Simulation summary

| crystal | symmetry | method | result |
|---|---|---|---|
| MgZn4Te5 | P3m1 | r2SCAN | ε_elec from r2SCAN 7.08 |
| Sc2HCl2 | P-3m1 | r2SCAN | width of the transparency window above the lowest plasmon 0.25 eV; bandwidth of hyperbolic dispersion 0.27 eV; chroma 52; L* colour parameter 73; red–green coordinate a* -25; b* 45 |
| hexagonal Hf3Co2In3 | P-62m, No. 189 | r2SCAN | ΔE_f -0.34 eV/atom |
| LaGaTe2 | Cmcm | r2SCAN+rVV10 | net magnetization 0.00 μB per atom |
| monoclinic Ni2Ru | C2/m, No. 12 | r2SCAN | mass per unit volume 10.41 g/cm3; formation energy ΔE_cp relative to the most competing phases 107 meV per atom; energy of cohesion 5.09 eV/atom; DOS(E_F) 1.10 per eV per atom |
| wurtzite-stannite Ag2HgSnS4 | - | r2SCAN+rVV10 | ΔE_f -0.29 eV/atom |
| rhombohedral ordered ZnSe0.8S0.2 | R3m, No. 160 | r2SCAN | net magnetization 0.00 μB per atom |
| tetragonal CaCdSe2 | P-4m2, No. 115 | HSE06 | calculated minimum direct band gap 2.65 eV; calculated band gap including spin-orbit coupling 2.45 eV |
| monoclinic Bi3SbTe6 | P21/m, No. 11 | r2SCAN | calculated Kane energy E_P of the lowest direct interband transition 1.36 eV |
| (130) CsGaS2-mC16 surface | - | r2SCAN | surface formation energy 0.19 J/m^2 |
| (11-23) rhombohedral Zn3Al2Te6 surface | R3, No. 146 | r2SCAN+rVV10 | surface formation energy 0.55 J/m^2 |
| monoclinic TlV3O8 | P21/m, No. 11 | Boltzmann equation in r2SCAN | proportion of κ_L due to wave-like phonon tunnelling at 300 K (Boltzmann equation, r2SCAN) 29.00 %; ratio of the largest to the smallest principal lattice thermal conductivity at 300 K calculated with r2SCAN 3.51; lattice thermal conductivity along the least conductive direction at 300 K (r2SCAN) 0.48 W m⁻¹ K⁻¹; mean fractional phonon linewidth ⟨Γ/ω⟩ at T = 300 K from r²SCAN 3.8 %; direction-averaged lattice contribution to the thermal conductivity at 300 K from Boltzmann transport theory at the r2SCAN level 1.17 W m⁻¹ K⁻¹ |